Calculated properties

With DFT (LDA), we obtain for a (100)-oriented ordered Hg₀.₄Zn₀.₆Te surface (space group I-4m2) (t_film = 4.4 Å) an ionization potential (IP) of 5.18 eV.
Calculations on a neutral selenium vacancy (VSe) (site 1 of 2) in a sheet of I₂NbSe₂ (30-site supercell) with vdW-DF-cx (remark: doubtful) yield an ionization potential (IP) of 5.08 eV.
Calculations on a (010)-oriented Bi₂ClInS₄ surface (space group C2/m) (t_film = 3.9 Å) with r2SCAN+rVV10 yield an ionization potential (IP) of 6.73 eV.
With GAM, we obtain for a (010)-oriented double perovskite calcium magnesium tungstate surface (t_film = 5.6 Å) an ionization potential (IP) of 4.92 eV.
Calculations on an atomically thin sheet of BiSiTe₃ (space group R-3) (thickness of 3 layers) with MS1 yield an ionization potential (IP) of 5.09 eV.
With DFT-PBEsol, we obtain for the (010) surface of CaHOAt (space group C2/m) (8.3 Å film) an ionization potential (IP) of 5.62 eV.
Calculations on a (11-20)-oriented film of AsISr₂ (thickness: approx. 9 Å, indexing: ordered cell, substitution: P for outermost As) with DFT-PBEsol yield an ionization potential (IP) of 3.45 eV.
Calculations on a (110)-oriented C₂SiTi surface (space group Pmc2₁) (t_film = 11.4 Å) with DFT-PBEsol yield an ionization potential (IP) of 4.35 eV.
With r2SCAN+SOC, we obtain for a (010)-oriented BCuSSe surface (space group Cc) (t_film = 7.2 Å) an ionization potential (IP) of 5.23 eV.
Calculations on a (11-20)-oriented CSY₂ surface (space group P6₃/mmc) (t_film = 9.2 Å) with r2SCAN+rVV10 yield an ionization potential (IP) of 3.42 eV.
With r2SCAN+D3(BJ), we obtain for the (100) surface of K2NiF4-type Ca2SiO4 (space group I4/mmm) (3.6 Å film) an ionization potential (IP) of 4.51 eV.
Calculations on the (11-20) surface of InScO3 (space group R3m) (3.4 Å film) with hybrid DFT (HSE06) yield an ionization potential (IP) of 6.67 eV.
Calculations on a (100)-oriented MgPb₂SSe₂ surface (space group Imm2) (t_film = 4.1 Å) with DFT (r2SCAN) yield an ionization potential (IP) of 5.01 eV.
Experimentally, CdTe (F-43m) has an ionisation energy of 5.8 eV. Calculations on the (010) surface of CdTe (space group Pbca) (9.2 Å film) with hybrid DFT (HSE06) yield an ionization potential (IP) of 5.94 eV.
With mBEEF, we obtain for a (100)-oriented CdFrP surface (space group P4/nmm) (t_film = 11.2 Å) an ionization potential (IP) of 3.21 eV.
Calculations on the (010) surface of SrI₂ (strontium iodide) (space group Pbca) (t_film = 22.7 Å) with DFT-PBEsol yield an ionization potential (IP) of 6.52 eV.